Formula & Symmetry & Case & Method & DOS within ~0.4 eV of E$_F$ [states/eV per atom] \\
\hline
Zn$_2$Cu$_2$La & I4/mmm & neutral point defect Cu$_{\mathrm{i}}$, 25-atom cell & r2SCAN+D3(BJ) & 0.556 \\
Ir4Al3Sn3 & P2/m & - & PBEsol & 0.308 \\